Calculated properties

According to PET-OMat-S (machine-learned potential), Ga2Al4Sb5P [P3m1] has an E_form of -0.17 eV per atom.

At the PBEsol level, Na4C4P3N [#38] shows an E_form of 0.52 eV per atom.

At the PBEsol level, ordered Zr0.5Ti0.5WC2 [#12] shows an E_form of -0.49 eV per atom.

According to LDA, RuNi3Ge2Si2 [#38] (remark: doubtful: it includes the strain energy of another functional's geometry) has an E_form of -0.35 eV per atom.